Computed values

| crystal | space group | case | functional | remark | result |
|---|---|---|---|---|---|
| rhombohedral Hf2TaSe6 | R-3, rhombohedral | biaxially strained by +1.6% in the (0001) plane, cell otherwise fixed | r2SCAN+D3(BJ) | - | ⟨d_NN⟩ 2.628 angstrom; shortest Se–neighbor distance in the first coordination shell 2.616 angstrom; longest Se–neighbour distance in the first coordination sphere 2.669 angstrom |
| Ti3PbO | Pm-3m | - | DFT-PBEsol | - | c44 40.58 GPa; maximum local spin moment 0.436 Bohr magnetons; Poisson's ratio from the Hill-averaged bulk and shear moduli 0.396; polycrystalline P-wave velocity 4.789 km/s; transverse acoustic velocity v_T in polycrystalline form 1.986 km/s; Θ_D (elastic) 272.9 K |
| tetragonal Sr2HfNbS6 | P4/mmm, tetragonal | - | DFT-PBEsol | - | calculated bandgap energy 0.00 eV |
| monoclinic Hf2S2SeTe | Cm, monoclinic | Cm ordering, 50% unlike pairs | rVV10 | - | formation energy per atom -1.16 eV atom⁻¹ |
| rhombohedral KBiSn2O6 | R3, rhombohedral | - | LDA+U | - | hole effective mass (harmonic mean over directions) 1.850 m_e |
| triclinic C5H3BrN2O2 | P1, triclinic | under 4 GPa pressure | rVV10 | doubtful | hole effective mass (harmonic mean over directions) 1.571 m_e |
| tetragonal GdCo2Ge2 | I4/mmm, tetragonal | at the lattice parameters of NpCo2Ge2 | DFT-PBEsol | - | total magnetic moment per atom 1.42 μB/atom |
| tetragonal YGaSnSi | P4/mmm, tetragonal | +1% biaxial strain parallel to (110) | DFT-HSE06 | doubtful | near-Fermi-level density of states (DOS, window half-width ≈ 0.2 eV) 0.305 states/eV per atom |